Computed values

formula & space group & method & magnetic moment [μB/atom] \\
\hline
monoclinic Co5Ba5O14 & C2 & r2SCAN+U & 0.38 \\
tetragonal Pd9NbTi2 & P4/mmm & r2SCAN & 0.00 \\
orthorhombic Fe5Hf2B4 & Fmmm & r2SCAN & 0.26 \\
trigonal EuSr2Se3 & P-3m1 & r2SCAN+rVV10 & 1.17 \\
tetragonal AlCa2SrO & P4/mmm & r2SCAN & 0.00 \\
Rb4IO5 & I4 & r2SCAN & 0.00 \\
rhombohedral CeLi2RbI6 & R3 & r2SCAN+U & 0.10 \\
Y3CoZn2 & Pnma & r2SCAN & 0.00 \\
orthorhombic AlGd & Pbcm & r2SCAN & 3.83 \\
orthorhombic MnSr2As2 & Cmc21 & r2SCAN+rVV10 & 0.00 \\
hexagonal CrNbSi & P-62m & r2SCAN & 0.73 \\
tetragonal Pt5CrP & P4/mmm & r2SCAN & 0.49 \\
tetragonal Re2Ce3N6 & I4/mmm & r2SCAN & 0.13 \\
rhombohedral EuSrAsBr & R3m & r2SCAN+rVV10 & 1.75 \\
tetragonal RhCs2Br2F4 & I4/mmm & r2SCAN+rVV10 & 0.11 \\
triclinic C14H18CoN12O8 & P-1 & r2SCAN+rVV10 & 0.06 \\
tetragonal MnSrSbF & P4/nmm & r2SCAN & 0.00 \\
monoclinic Fe3LiCl9 & Cc & r2SCAN+U+rVV10 & 0.00 \\
hexagonal Sn6Fe6Ti & P6/mmm & r2SCAN & 0.00 \\
monoclinic Au4PdTi & P21/m & r2SCAN & 0.00 \\
rhombohedral PaSc3Na4Te8 & R-3m & r2SCAN+rVV10 & 0.02 \\
monoclinic Cu2NaK2Br6 & C2/m & r2SCAN+rVV10 & 0.09 \\
orthorhombic Fe2Y3Ge3 & Cmcm & r2SCAN & 0.00 \\
orthorhombic BiYbGeO5 & Pbca & r2SCAN & 0.00 \\